Co2LuB2 (Fddd) by HSE06 (remark: doubtful: it includes the strain energy of another functional's geometry) -> formation energy -0.3 eV per atom
HfTi2InB (P4/mmm) by AM05 -> formation energy -0.4 eV per atom
AgSnBi (F-43m) by RPA@r²SCAN (remark: doubtful: it includes the strain energy of another functional's geometry) -> formation energy 0.1 eV per atom
RuLu (Pm-3m) by PET-OMAD-S (machine-learned potential) -> formation energy -0.4 eV per atom